We ran PBE+U on Mn2Na14O9 [P-3] and found that its enthalpy of formation is -1.6 eV per atom.

We ran DFT (LDA) on AuYO2 [P6_3/mmc] and found that its computed bandgap energy is 2.7 eV.